First-principles data

## trirutile LiNbWO$_6$
HSE results
computed least direct gap: 4.01 eV
density: 6.21 g/cm³
energy above competing phases: 23 meV/atom

## La$_2$ZnSi$_3$ (P6/mmm)
GGA-PBE results
density: 5.41 g/cm³
cohesive energy: 4.57 eV/atom
states at Fermi level: 0.30 per eV per atom

## Al$_3$PSe$_3$ (Pc)
r²SCAN results
electronic permittivity by r2SCAN: 5.96

## SrPd2Ge2 (I4/mmm)
GGA-PBEsol results
formation energy: -0.7 eV/atom

## Ba$_2$B$_6$O$_{11}$ (Pc)
r²SCAN results
density: 4.08 g/cm³
energy above competing phases: 27 meV/atom
cohesive energy: 6.63 eV/atom

## Na3ScO3 (R-3c)
r²SCAN results
formation energy: -2.3 eV/atom

## TlMn$_2$F$_5$ (Cmmm)
r2SCAN+U results
formation energy: -2.7 eV/atom

## CuNbN2 (R-3m)
HSE results
computed least direct gap: 1.46 eV